Relaxed structures from a DFT study of an O vacancy holding one H in amorphous SnO2

They can include metastable forms and reference structures, such as a clean host or a free molecule. Learned potentials proposed many of the starting structures, and made any amorphous part.

A periodic cell (HO103Sn52, charge +1), relaxed in r2SCAN:
156
Lattice="12.6788 0 0 0 12.6788 0 0 0 12.6788" pbc="T T T"
O 8.665 4.785 0.331
O 10.543 7.879 0.258
O 1.068 10.579 0.335
Sn 2.224 1.501 0.498
O 10.798 2.707 0.737
Sn 4.132 4.037 0.87
Sn 1.928 8.97 1.115
O 0.274 7.841 1.342
O 11.583 5.723 1.427
O 8.149 9.073 1.437
O 6.085 10.926 1.368
O 9.045 11.744 1.372
O 3.799 9.74 1.496
Sn 4.162 11.714 1.514
O 0.798 2.63 1.64
Sn 10.084 4.423 1.611
Sn 6.096 8.922 1.584
O 12.216 12.517 1.623
Sn 0.824 4.659 1.67
O 6.754 6.691 1.734
O 3.532 2.408 1.881
O 2.344 12.667 1.856
O 5.383 0.562 1.971
O 2.773 5.072 1.994
Sn 7.28 12.576 1.996
O 5.656 3.87 2.343
Sn 11.725 1.726 2.352
O 2.71 7.835 2.754
Sn 9.261 10.106 2.845
O 11.489 3.698 3.003
O 8.614 4.307 2.954
Sn 12.007 7.358 3.052
O 1.582 10.106 3.066
Sn 0.945 11.946 3.108
O 7.223 1.684 3.165
Sn 5.14 2.107 3.176
Sn 6.802 5.283 3.237
O 10.241 8.328 3.161
O 9.949 1.373 3.292
O 0.661 5.726 3.423
O 5.513 8.903 3.532
O 4.14 11.362 3.588
O 7.857 11.534 3.696
Sn 2.962 6.141 3.801
O 10.73 11.111 3.791
O 12.529 0.722 3.943
O 5.05 6.042 3.86
Sn 3.427 9.44 3.86
O 10.764 6.156 4.242
Sn 8.586 2.719 4.258
O 7.519 6.777 4.4
O 0.108 8.357 4.544
O 8.434 9.239 4.586
O 4.581 1.458 4.881
O 2.939 4.548 4.879
Sn 11.903 4.596 4.891
O 1.989 12.604 4.896
Sn 10.189 12.662 4.874
Sn 9.354 7.44 4.962
O 7.138 4.023 5.08
Sn 5.683 7.517 5.1
O 3.625 7.786 5.151
O 0.48 3.073 5.257
O 10.129 3.672 5.357
Sn 3.949 12.322 5.412
Sn 7.421 10.655 5.534
O 8.869 1.37 5.699
O 3.33 10.319 5.778
Sn 0.756 1.207 5.861
O 5.901 11.815 6.047
O 11.402 0.93 6.194
O 0.321 5.468 6.286
O 6.352 9.028 6.314
Sn 12.313 8.978 6.314
O 9.136 11.48 6.285
O 12.582 10.928 6.385
Sn 1.897 4.245 6.538
O 10.373 8.35 6.542
O 8.924 6.188 6.627
O 2.447 2.272 6.657
O 5.863 6.294 6.74
Sn 10.213 2.471 6.966
Sn 7.38 4.869 6.962
O 1.351 8.108 7.059
H 4.344 7.978 7.407
Sn 3.065 9.149 7.403
O 4.003 0.162 7.497
O 2.85 5.724 7.492
O 0.913 0.557 7.798
O 8.429 3.312 7.782
O 11.566 3.584 7.853
O 7.427 0.672 8.009
Sn 5.842 12.183 8.094
O 7.391 10.692 8.168
Sn 9.659 7.306 8.302
Sn 0.243 11.433 8.315
Sn 9.06 11.97 8.289
O 5.903 4.482 8.439
Sn 4.518 6.01 8.382
O 11.602 6.721 8.424
Sn 6.351 8.93 8.398
O 10.005 1.161 8.467
O 12.4 9.274 8.501
O 4.777 10.247 8.479
O 2.171 10.633 8.475
Sn 2.755 1.551 8.568
O 7.74 7.642 8.559
O 10.777 11.157 8.805
O 1.935 3.331 8.917
Sn 0.782 7.542 9.007
O 9.438 5.435 9.169
Sn 11.555 4.859 9.323
Sn 8.394 1.948 9.397
O 2.707 8.023 9.389
O 5.26 7.539 9.627
O 0.784 5.667 9.697
O 4.359 2.096 9.781
Sn 3.438 11.326 9.944
O 2.377 0.258 10.04
O 9.854 8.51 10.019
O 3.814 5.069 10.148
O 5.343 12.218 10.086
Sn 11.396 9.72 10.233
O 8.538 12.653 10.18
Sn 5.393 3.738 10.327
O 6.821 2.253 10.449
O 0.142 11.199 10.392
O 12.514 3.395 10.563
O 9.651 3.063 10.653
Sn 1.835 4.285 10.661
O 12.643 8.144 10.855
O 6.894 4.949 10.985
Sn 8.959 5.118 11.079
Sn 3.899 8.14 11.125
O 10.973 5.528 11.236
O 3.783 10.086 11.357
Sn 5.548 1.002 11.505
Sn 11.357 2.196 11.546
O 7.988 10.227 11.488
O 8.14 7.019 11.59
O 10.702 0.368 11.845
O 10.683 10.534 11.986
Sn 8.909 11.919 11.988
O 0.543 1.049 12.083
Sn 9.035 8.713 12.1
O 5.243 2.896 12.244
O 2.588 3.28 12.233
Sn 12.119 6.849 12.328
Sn 12.398 11.836 12.338
O 0.876 5.325 12.422
O 2.488 7.696 12.372
O 5.633 8.163 12.419
O 3.869 0.229 12.46
Sn 6.509 6.286 12.481
O 7.233 0.405 12.622
O 4.677 5.628 12.588

A periodic cell (HO103Sn52, charge +1), relaxed in HSE06:
156
Lattice="12.6788 0 0 0 12.6788 0 0 0 12.6788" pbc="T T T"
O 8.693 4.761 0.328
O 10.546 7.912 0.267
O 1.044 10.572 0.326
Sn 2.227 1.513 0.509
O 10.814 2.698 0.753
Sn 4.149 4.02 0.875
Sn 1.91 8.98 1.108
O 6.061 10.919 1.346
O 11.573 5.713 1.424
O 0.264 7.84 1.355
O 9.025 11.738 1.372
O 8.14 9.073 1.451
O 3.762 9.766 1.489
Sn 4.157 11.72 1.508
Sn 10.093 4.407 1.613
Sn 6.103 8.93 1.57
O 12.244 12.535 1.629
O 0.801 2.654 1.65
Sn 0.839 4.677 1.659
O 6.769 6.663 1.727
O 3.554 2.401 1.882
O 2.35 12.676 1.85
O 5.389 0.539 1.999
O 2.786 5.074 1.978
Sn 7.269 12.553 1.985
Sn 11.742 1.728 2.365
O 5.664 3.858 2.361
O 2.691 7.851 2.743
O 8.619 4.292 2.948
Sn 9.236 10.095 2.869
O 11.474 3.69 3.008
Sn 12 7.36 3.063
O 1.573 10.124 3.074
Sn 0.971 11.966 3.111
O 7.237 1.664 3.166
Sn 5.16 2.094 3.176
Sn 6.82 5.279 3.232
O 10.235 8.33 3.183
O 9.973 1.381 3.311
O 0.65 5.727 3.397
O 5.494 8.875 3.492
O 4.126 11.357 3.585
O 7.792 11.472 3.67
Sn 2.998 6.159 3.752
Sn 3.423 9.444 3.839
O 10.675 11.136 3.792
O 5.072 6.036 3.854
O 12.537 0.71 3.95
Sn 8.596 2.714 4.252
O 10.765 6.159 4.252
O 7.525 6.777 4.399
O 0.078 8.355 4.558
O 8.45 9.237 4.63
O 2.937 4.573 4.821
Sn 10.209 0.006 4.888
O 4.574 1.444 4.862
Sn 11.899 4.583 4.866
O 1.997 12.626 4.904
Sn 9.356 7.434 4.977
O 7.161 4.028 5.079
Sn 5.685 7.513 5.087
O 3.636 7.779 5.107
O 0.493 3.067 5.224
O 10.139 3.671 5.361
Sn 3.949 12.312 5.406
Sn 7.426 10.663 5.541
O 8.884 1.386 5.695
O 3.316 10.308 5.762
Sn 0.764 1.22 5.871
O 5.898 11.81 6.04
O 11.413 0.96 6.193
O 0.31 5.439 6.262
O 6.334 9.033 6.288
Sn 12.306 8.956 6.333
O 9.123 11.513 6.28
O 12.573 10.896 6.407
Sn 1.906 4.264 6.457
O 8.896 6.199 6.647
O 10.383 8.317 6.56
O 2.418 2.314 6.7
O 5.864 6.305 6.744
Sn 10.208 2.486 6.974
Sn 7.377 4.865 6.955
O 1.331 8.094 7.083
H 4.312 7.994 7.369
Sn 3.035 9.144 7.384
O 4.01 0.172 7.481
O 2.885 5.656 7.48
O 0.931 0.53 7.781
O 8.426 3.316 7.786
O 11.537 3.586 7.894
O 7.428 0.666 8.026
O 7.383 10.7 8.136
Sn 5.843 12.193 8.075
Sn 9.655 7.301 8.322
Sn 0.246 11.422 8.315
Sn 9.057 11.971 8.289
O 9.987 1.16 8.45
O 5.926 4.493 8.444
Sn 4.526 5.986 8.384
Sn 6.337 8.939 8.357
O 11.597 6.719 8.45
O 12.4 9.27 8.524
O 4.782 10.258 8.455
O 2.171 10.616 8.466
Sn 2.766 1.555 8.586
O 7.758 7.712 8.571
O 10.766 11.144 8.79
O 1.919 3.27 9.025
Sn 0.766 7.547 9.043
O 9.435 5.444 9.191
Sn 11.556 4.867 9.346
Sn 8.397 1.944 9.398
O 2.688 8.014 9.395
O 5.232 7.556 9.58
O 0.79 5.66 9.697
O 4.4 2.088 9.758
Sn 3.466 11.312 9.897
O 2.413 0.233 10.02
O 9.869 8.507 10.039
O 3.833 5.054 10.141
O 5.349 12.224 10.062
Sn 11.393 9.735 10.238
O 8.569 12.652 10.183
Sn 5.404 3.732 10.328
O 0.122 11.221 10.379
O 6.836 2.253 10.455
O 12.483 3.427 10.616
O 9.646 3.056 10.659
Sn 1.826 4.288 10.69
O 12.627 8.146 10.874
O 6.897 4.945 11.002
Sn 8.957 5.111 11.089
Sn 3.89 8.154 11.104
O 10.962 5.555 11.237
O 3.807 10.089 11.312
Sn 5.547 0.997 11.485
O 8.013 10.226 11.51
Sn 11.343 2.202 11.561
O 8.141 7.007 11.618
O 10.708 0.381 11.864
O 10.699 10.563 11.978
Sn 8.917 11.921 11.995
O 0.557 1.052 12.096
Sn 9.036 8.701 12.092
O 5.231 2.883 12.226
O 2.583 3.296 12.262
Sn 12.098 6.857 12.344
Sn 12.403 11.851 12.338
O 0.872 5.351 12.429
O 2.503 7.727 12.37
O 5.619 8.146 12.429
O 3.883 0.253 12.477
Sn 6.502 6.282 12.486
O 7.217 0.384 12.612
O 4.691 5.601 12.596

A periodic cell (HO103Sn52, net moment 1 μB), relaxed in r2SCAN:
156
Lattice="12.6788 0 0 0 12.6788 0 0 0 12.6788" pbc="T T T"
O 10.568 7.924 0.26
O 8.727 4.955 0.432
Sn 2.231 1.547 0.499
O 1.037 10.629 0.462
O 10.77 2.749 0.794
Sn 4.14 4.108 0.878
Sn 1.969 9.001 1.103
O 6.09 10.993 1.201
O 9.084 11.796 1.325
O 0.324 7.846 1.363
O 8.161 9.097 1.431
O 3.845 9.804 1.42
O 11.607 5.735 1.454
Sn 4.178 11.774 1.45
O 0.776 2.657 1.614
Sn 6.096 9.011 1.56
O 12.231 12.563 1.594
Sn 10.078 4.464 1.733
Sn 0.82 4.678 1.662
O 2.373 0.04 1.845
O 6.523 6.816 1.804
O 5.419 0.626 1.857
O 3.549 2.471 1.883
Sn 7.296 12.585 1.905
O 2.754 5.096 2.02
O 5.713 3.984 2.32
Sn 11.702 1.728 2.385
O 2.945 7.852 2.59
Sn 9.288 10.15 2.845
O 8.564 4.337 3.014
Sn 0.971 11.932 3.039
O 7.257 1.687 3.136
Sn 5.229 2.155 3.067
O 11.549 3.729 3.055
Sn 12.017 7.413 3.057
O 10.288 8.389 3.14
O 1.655 10.096 3.051
O 9.957 1.417 3.369
Sn 6.727 5.481 3.365
O 0.701 5.793 3.43
O 5.617 9.152 3.546
O 4.199 11.448 3.511
O 7.712 11.429 3.55
O 10.727 11.235 3.716
Sn 2.805 6.273 3.815
Sn 3.526 9.453 3.808
O 12.673 0.786 3.885
O 4.847 5.803 4.099
O 10.804 6.198 4.234
Sn 8.534 2.774 4.302
O 7.656 6.849 4.311
O 0.141 8.372 4.559
O 8.545 9.33 4.618
O 4.614 1.589 4.805
Sn 11.875 4.633 4.932
O 2.048 12.579 4.871
O 2.709 4.601 4.968
Sn 9.352 7.48 4.958
Sn 6.783 10.155 4.975
Sn 10.06 12.634 4.952
O 3.145 7.892 5.114
O 7.053 4.093 5.188
Sn 4.023 12.406 5.347
O 0.378 3.066 5.445
O 10.11 3.723 5.386
O 8.819 1.441 5.739
Sn 4.638 4.588 5.743
O 3.479 10.377 5.676
Sn 0.754 1.129 5.817
O 5.949 11.759 5.894
O 11.398 0.945 6.131
O 0.301 5.514 6.335
O 9.262 11.458 6.321
O 6.263 8.893 6.374
Sn 12.342 8.926 6.353
O 0.042 10.854 6.402
O 2.482 2.238 6.617
O 9.06 6.17 6.64
O 10.411 8.346 6.555
Sn 1.636 4.108 6.802
O 5.758 6.049 6.762
Sn 10.239 2.483 6.96
Sn 3.096 8.961 6.999
O 1.334 7.947 7.133
Sn 7.484 5.036 7.2
O 3.31 5.189 7.32
O 4.124 0.176 7.428
H 4.317 7.822 7.419
O 0.952 0.508 7.745
O 8.45 3.345 7.824
O 11.595 3.623 7.858
O 7.474 0.664 7.974
Sn 5.975 12.073 7.976
Sn 9.146 11.961 8.223
Sn 9.689 7.33 8.309
Sn 6.481 8.935 8.325
Sn 0.388 11.364 8.332
O 4.871 10.23 8.37
O 2.247 10.358 8.353
O 7.495 10.679 8.387
O 10.05 1.212 8.476
Sn 2.815 1.486 8.518
O 11.602 6.74 8.5
O 7.725 7.461 8.492
O 12.426 9.241 8.526
Sn 4.488 6.132 8.598
O 5.976 4.62 8.701
O 10.89 11.217 8.844
O 1.853 3.263 8.856
Sn 0.82 7.547 9.092
O 9.408 5.446 9.214
Sn 11.514 4.875 9.349
Sn 8.394 1.934 9.385
O 2.832 7.57 9.445
O 0.812 5.588 9.556
O 5.377 7.624 9.702
Sn 3.563 11.188 9.71
O 2.403 0.064 9.842
O 4.265 2.123 9.855
O 9.836 8.553 10.001
O 5.366 12.226 9.987
O 8.617 12.673 10.142
O 3.743 4.999 10.184
Sn 11.399 9.749 10.221
O 6.782 2.234 10.394
Sn 5.389 3.747 10.421
O 0.248 11.124 10.416
O 12.497 3.413 10.586
Sn 1.806 4.258 10.649
O 9.63 3.083 10.707
O 12.662 8.149 10.885
Sn 8.961 5.136 11.148
O 6.93 4.888 11.19
Sn 3.942 8.128 11.16
O 10.98 5.561 11.252
O 3.707 10.063 11.253
Sn 5.517 0.976 11.434
O 8.009 10.255 11.496
Sn 11.335 2.238 11.596
O 8.128 7.06 11.603
O 10.741 0.396 11.843
Sn 8.936 11.949 11.948
O 0.59 1.074 12.036
O 10.717 10.568 11.97
Sn 9.038 8.745 12.124
O 2.58 3.321 12.239
O 5.23 2.877 12.28
Sn 12.437 11.867 12.307
O 3.837 0.271 12.416
O 0.872 5.348 12.402
Sn 12.128 6.869 12.364
O 2.47 7.732 12.354
O 5.652 8.211 12.413
O 7.255 0.442 12.545
O 4.671 5.668 12.525
Sn 6.52 6.334 12.551

A periodic cell (HO103Sn52, net moment 1 μB), relaxed in HSE06:
156
Lattice="12.6788 0 0 0 12.6788 0 0 0 12.6788" pbc="T T T"
O 10.576 7.948 0.266
O 8.748 4.894 0.432
O 1.034 10.627 0.435
Sn 2.237 1.556 0.497
O 10.812 2.752 0.808
Sn 4.142 4.09 0.876
Sn 1.945 9.008 1.091
O 6.063 10.977 1.172
O 9.063 11.791 1.32
O 0.306 7.854 1.379
O 8.15 9.098 1.434
O 3.806 9.822 1.408
Sn 4.172 11.772 1.435
O 11.592 5.74 1.477
Sn 6.099 9.01 1.541
O 0.795 2.674 1.631
O 12.266 12.58 1.606
Sn 10.092 4.448 1.738
Sn 0.818 4.691 1.669
O 2.382 0.048 1.829
O 6.528 6.799 1.785
O 5.424 0.598 1.872
O 3.575 2.456 1.866
Sn 7.282 12.552 1.885
O 2.757 5.074 2.025
O 5.711 3.967 2.335
Sn 11.733 1.735 2.397
O 2.921 7.864 2.571
Sn 9.255 10.13 2.872
O 8.575 4.315 3.007
O 1.635 10.117 3.048
Sn 1.007 11.96 3.043
O 7.273 1.666 3.128
Sn 5.252 2.135 3.06
O 11.562 3.735 3.066
Sn 12.008 7.421 3.077
O 10.272 8.383 3.169
Sn 6.73 5.472 3.343
O 9.995 1.435 3.382
O 0.71 5.815 3.416
O 5.585 9.139 3.512
O 4.176 11.438 3.497
O 7.647 11.363 3.508
O 10.664 11.254 3.705
Sn 2.807 6.281 3.78
Sn 3.499 9.459 3.777
O 0.001 0.775 3.899
O 4.856 5.814 4.081
Sn 8.551 2.761 4.288
O 10.823 6.209 4.278
O 7.692 6.807 4.282
O 0.096 8.396 4.575
O 8.517 9.313 4.642
O 4.618 1.56 4.775
Sn 11.875 4.623 4.943
Sn 6.74 10.12 4.948
O 2.059 12.597 4.873
O 2.71 4.65 4.975
Sn 9.345 7.472 4.98
Sn 10.099 12.657 4.964
O 3.112 7.894 5.076
O 7.078 4.077 5.189
Sn 4.031 12.392 5.334
O 0.4 3.07 5.443
O 10.116 3.726 5.397
O 3.47 10.364 5.65
O 8.841 1.45 5.729
Sn 4.621 4.638 5.735
Sn 0.769 1.141 5.824
O 5.944 11.731 5.876
O 11.417 0.983 6.13
O 9.327 11.49 6.334
O 0.292 5.482 6.352
O 6.254 8.879 6.365
Sn 12.312 8.918 6.375
O 0.032 10.829 6.429
O 2.485 2.251 6.625
O 10.4 8.316 6.58
O 8.982 6.197 6.682
Sn 1.65 4.114 6.796
O 5.755 6.047 6.78
Sn 3.042 8.945 6.948
Sn 10.235 2.491 6.969
Sn 7.46 4.973 7.147
O 1.296 7.942 7.138
O 3.312 5.2 7.329
O 4.146 0.188 7.402
H 4.281 7.878 7.427
O 0.972 0.485 7.725
O 8.452 3.342 7.835
O 11.559 3.628 7.894
O 7.49 0.666 7.983
Sn 5.992 12.09 7.955
Sn 9.165 11.963 8.226
Sn 9.67 7.321 8.346
Sn 6.482 8.971 8.301
O 2.263 10.353 8.326
Sn 0.402 11.354 8.335
O 4.911 10.274 8.359
O 7.508 10.704 8.351
O 10.044 1.213 8.468
Sn 2.834 1.494 8.505
O 11.585 6.735 8.523
Sn 4.498 6.112 8.611
O 7.744 7.562 8.584
O 12.436 9.234 8.552
O 5.984 4.619 8.702
O 10.894 11.202 8.85
O 1.855 3.262 8.855
Sn 0.805 7.536 9.107
O 9.41 5.45 9.253
Sn 8.403 1.923 9.392
Sn 11.504 4.879 9.375
O 2.803 7.542 9.456
O 0.795 5.582 9.584
O 5.337 7.638 9.668
Sn 3.587 11.197 9.661
O 2.433 0.064 9.805
O 4.284 2.131 9.822
O 9.873 8.542 10.044
O 5.37 12.254 9.963
O 8.651 12.674 10.149
O 3.753 4.981 10.182
Sn 11.416 9.757 10.237
O 6.795 2.232 10.396
Sn 5.4 3.736 10.411
O 0.249 11.146 10.406
O 12.494 3.414 10.606
Sn 1.806 4.249 10.64
O 9.632 3.073 10.715
O 12.657 8.136 10.898
Sn 3.915 8.151 11.128
O 6.922 4.894 11.197
Sn 8.955 5.123 11.169
O 3.722 10.076 11.196
O 10.973 5.555 11.274
Sn 5.524 0.971 11.423
O 8.048 10.252 11.509
Sn 11.33 2.247 11.607
O 8.133 7.039 11.656
O 10.751 0.413 11.868
O 10.748 10.599 11.967
Sn 8.954 11.949 11.953
O 0.603 1.074 12.052
Sn 9.046 8.729 12.114
O 2.573 3.325 12.233
O 5.219 2.869 12.257
O 2.474 7.763 12.346
Sn 12.446 11.88 12.311
O 3.852 0.29 12.422
O 0.857 5.358 12.428
Sn 12.115 6.868 12.379
O 5.62 8.201 12.411
O 7.24 0.417 12.532
O 4.663 5.646 12.542
Sn 6.488 6.34 12.537

A periodic cell (HO103Sn52, charge -1), relaxed in r2SCAN:
156
Lattice="12.6788 0 0 0 12.6788 0 0 0 12.6788" pbc="T T T"
O 8.726 4.817 0.348
O 10.561 7.787 0.308
O 1.022 10.582 0.38
Sn 2.228 1.499 0.509
O 10.806 2.696 0.746
Sn 4.14 4.043 0.863
Sn 1.92 8.993 1.148
O 11.642 5.695 1.427
O 0.276 7.849 1.356
O 6.09 10.928 1.362
O 9.047 11.746 1.384
O 8.184 9.087 1.466
O 3.771 9.77 1.495
Sn 4.164 11.723 1.524
Sn 10.121 4.426 1.628
Sn 6.122 8.924 1.592
O 12.218 12.53 1.631
O 0.808 2.63 1.656
Sn 0.862 4.657 1.678
O 6.768 6.683 1.657
O 3.545 2.417 1.887
O 2.339 12.673 1.872
O 5.393 0.558 2
O 2.799 5.077 2.014
Sn 7.282 12.553 2.037
O 5.675 3.879 2.324
Sn 11.729 1.726 2.362
O 2.704 7.845 2.766
O 8.628 4.304 2.944
Sn 9.272 10.117 2.918
O 11.495 3.685 3.02
Sn 12.027 7.352 3.058
O 1.581 10.111 3.094
Sn 0.943 11.948 3.127
O 7.233 1.683 3.178
Sn 5.156 2.125 3.178
Sn 6.822 5.313 3.189
O 10.275 8.338 3.173
O 9.952 1.375 3.303
O 0.677 5.712 3.438
O 5.478 8.855 3.466
O 4.15 11.364 3.594
O 7.849 11.492 3.726
O 5.082 6.061 3.85
Sn 3.002 6.163 3.823
O 10.772 11.144 3.778
Sn 3.448 9.438 3.881
O 12.538 0.736 3.955
O 10.778 6.141 4.218
Sn 8.592 2.732 4.264
O 7.556 6.791 4.351
O 0.161 8.321 4.548
O 8.508 9.242 4.66
O 4.544 1.491 4.865
O 2.958 4.561 4.89
Sn 11.93 4.604 4.896
O 2 12.616 4.9
Sn 10.198 12.673 4.888
Sn 9.378 7.426 4.974
O 7.147 4.021 5.063
Sn 5.72 7.538 5.122
O 3.633 7.773 5.155
O 0.502 3.084 5.256
O 10.152 3.682 5.356
Sn 3.974 12.332 5.417
O 8.879 1.395 5.713
Sn 7.402 10.584 5.663
O 3.305 10.335 5.777
Sn 0.771 1.219 5.87
O 5.93 11.907 6.028
O 11.413 0.958 6.201
O 6.168 9.124 6.166
O 0.339 5.472 6.305
Sn 12.372 8.964 6.312
O 9.176 11.505 6.26
O 12.559 10.926 6.371
O 10.448 8.3 6.524
Sn 1.925 4.255 6.554
O 8.953 6.144 6.607
O 2.451 2.28 6.663
O 5.853 6.225 6.69
Sn 7.371 4.87 6.948
Sn 10.216 2.494 6.973
O 1.416 8.143 7.085
Sn 3.191 9.191 7.44
O 4.007 0.205 7.483
O 2.88 5.688 7.549
H 4.375 7.916 7.514
O 0.913 0.551 7.8
O 8.434 3.327 7.786
O 11.565 3.601 7.869
O 7.391 0.703 8.042
O 7.448 10.727 8.055
Sn 5.833 12.128 8.082
Sn 9.645 7.305 8.285
O 7.771 7.825 8.334
Sn 0.235 11.422 8.304
Sn 9.06 12.007 8.251
Sn 4.557 6.082 8.409
O 11.596 6.729 8.45
O 10.004 1.182 8.474
O 5.924 4.51 8.469
O 12.374 9.263 8.497
O 4.685 10.353 8.485
O 2.109 10.607 8.481
Sn 2.767 1.533 8.573
O 10.772 11.176 8.801
O 1.887 3.28 8.925
Sn 0.802 7.557 8.999
O 9.425 5.447 9.193
Sn 11.56 4.876 9.34
Sn 8.376 1.955 9.396
O 2.71 8.033 9.421
Sn 6.803 9.125 9.495
O 0.793 5.676 9.707
O 4.382 2.076 9.785
O 5.245 7.272 9.938
Sn 3.455 11.294 9.902
O 2.407 0.24 10.046
O 9.819 8.53 10.048
O 3.773 4.974 10.147
O 5.386 12.203 10.115
Sn 11.376 9.727 10.223
O 8.547 12.645 10.182
Sn 5.392 3.74 10.319
O 0.111 11.205 10.405
O 6.839 2.276 10.492
O 12.507 3.409 10.585
Sn 1.855 4.27 10.648
O 9.651 3.062 10.664
O 12.631 8.153 10.853
O 6.91 4.93 11.031
Sn 8.967 5.138 11.104
O 10.989 5.546 11.241
Sn 3.843 8.138 11.158
O 3.698 10.092 11.38
Sn 5.541 1.004 11.495
Sn 11.352 2.195 11.55
O 8.012 10.2 11.501
O 8.119 7.079 11.564
O 10.7 0.362 11.855
O 10.661 10.505 12.011
Sn 8.896 11.942 12.006
O 0.539 1.051 12.089
O 5.235 2.903 12.244
Sn 9.098 8.715 12.2
O 2.576 3.271 12.25
Sn 12.175 6.841 12.327
Sn 12.39 11.84 12.346
O 0.913 5.319 12.424
Sn 6.429 6.359 12.385
O 2.434 7.704 12.409
O 5.61 8.236 12.445
O 3.872 0.251 12.488
O 7.226 0.404 12.642
O 4.622 5.661 12.588

A periodic cell (HO103Sn52, charge -1), relaxed in HSE06:
156
Lattice="12.6788 0 0 0 12.6788 0 0 0 12.6788" pbc="T T T"
O 8.747 4.788 0.339
O 10.565 7.826 0.326
O 1.011 10.576 0.356
Sn 2.229 1.514 0.52
O 10.812 2.683 0.761
Sn 4.159 4.025 0.871
Sn 1.906 9.004 1.133
O 6.068 10.925 1.346
O 11.629 5.679 1.415
O 0.272 7.844 1.364
O 9.03 11.754 1.387
O 8.18 9.088 1.487
O 3.734 9.803 1.486
Sn 4.16 11.733 1.52
Sn 10.126 4.409 1.624
Sn 6.135 8.939 1.579
O 12.247 12.546 1.638
O 0.806 2.656 1.665
Sn 0.876 4.677 1.658
O 6.797 6.649 1.667
O 2.345 0.008 1.868
O 3.564 2.412 1.892
O 5.4 0.54 2.022
O 2.812 5.085 1.991
Sn 7.273 12.531 2.028
O 5.682 3.87 2.348
Sn 11.743 1.725 2.373
O 2.685 7.866 2.749
O 8.632 4.288 2.937
O 11.472 3.674 3.019
Sn 9.249 10.107 2.952
Sn 12.022 7.357 3.065
O 1.572 10.134 3.095
Sn 0.973 11.972 3.134
O 7.246 1.665 3.181
Sn 5.176 2.113 3.177
Sn 6.841 5.307 3.198
O 10.273 8.345 3.197
O 9.973 1.382 3.322
O 0.661 5.71 3.403
O 5.453 8.827 3.421
O 4.134 11.365 3.591
O 7.788 11.432 3.703
O 5.107 6.057 3.848
Sn 3.044 6.187 3.763
O 10.72 11.174 3.777
Sn 3.444 9.446 3.857
O 12.543 0.724 3.962
O 10.776 6.144 4.215
Sn 8.602 2.729 4.258
O 7.561 6.791 4.361
O 0.142 8.319 4.554
O 8.533 9.243 4.713
O 4.533 1.485 4.846
O 2.962 4.592 4.819
Sn 10.218 0.018 4.903
Sn 11.922 4.591 4.858
O 2.007 12.646 4.909
Sn 9.381 7.418 4.99
O 7.169 4.027 5.063
Sn 5.719 7.537 5.114
O 3.641 7.767 5.104
O 0.517 3.081 5.205
O 10.163 3.682 5.358
Sn 3.975 12.329 5.412
O 8.894 1.416 5.711
Sn 7.403 10.59 5.677
O 3.287 10.33 5.757
Sn 0.777 1.238 5.884
O 5.922 11.908 6.02
O 6.147 9.139 6.115
O 11.423 0.995 6.2
O 9.166 11.545 6.248
O 0.323 5.447 6.265
Sn 12.375 8.938 6.324
Sn 1.929 4.281 6.449
O 12.55 10.89 6.39
O 10.474 8.254 6.532
O 8.945 6.133 6.614
O 2.406 2.334 6.715
O 5.851 6.233 6.702
Sn 7.367 4.873 6.944
Sn 10.207 2.516 6.981
O 1.397 8.131 7.112
Sn 3.168 9.201 7.424
O 4.013 0.241 7.461
O 2.901 5.601 7.541
H 4.331 7.927 7.477
O 0.931 0.518 7.78
O 8.424 3.333 7.79
O 11.54 3.602 7.909
O 7.445 10.749 8.007
O 7.385 0.7 8.061
Sn 5.825 12.139 8.065
Sn 9.053 12.012 8.246
Sn 9.661 7.29 8.295
O 7.824 7.871 8.297
Sn 0.232 11.408 8.302
Sn 4.546 6.044 8.415
O 4.66 10.39 8.433
O 9.982 1.186 8.455
O 5.934 4.514 8.479
O 11.6 6.721 8.476
O 12.366 9.256 8.52
O 2.095 10.584 8.485
Sn 2.778 1.532 8.596
O 10.758 11.167 8.784
Sn 0.788 7.565 9.037
O 1.851 3.185 9.066
O 9.431 5.449 9.21
Sn 8.373 1.95 9.396
Sn 11.568 4.878 9.367
O 2.691 8.015 9.429
Sn 6.821 9.122 9.478
O 0.802 5.666 9.706
O 4.417 2.067 9.778
O 5.208 7.255 9.907
Sn 3.473 11.276 9.872
O 2.44 0.21 10.031
O 3.776 4.943 10.146
O 9.83 8.528 10.075
O 5.387 12.207 10.094
Sn 11.367 9.744 10.229
O 8.578 12.646 10.186
Sn 5.402 3.735 10.329
O 0.086 11.228 10.39
O 6.851 2.277 10.5
O 12.467 3.445 10.65
O 9.641 3.054 10.668
Sn 1.853 4.274 10.68
O 12.616 8.155 10.872
O 6.914 4.933 11.043
Sn 8.966 5.132 11.107
Sn 3.846 8.132 11.138
O 10.973 5.579 11.242
O 3.736 10.075 11.334
Sn 5.538 0.998 11.473
O 8.043 10.212 11.55
Sn 11.331 2.201 11.564
O 8.127 7.066 11.597
O 10.705 0.374 11.873
O 10.685 10.536 12.007
Sn 8.903 11.952 12.016
O 0.551 1.053 12.104
O 5.227 2.887 12.234
Sn 9.099 8.711 12.197
O 2.569 3.292 12.29
Sn 12.149 6.85 12.342
Sn 12.395 11.852 12.344
O 0.91 5.351 12.427
Sn 6.444 6.343 12.413
O 2.46 7.728 12.411
O 3.883 0.273 12.504
O 5.605 8.203 12.471
O 7.21 0.388 12.633
O 4.653 5.623 12.591
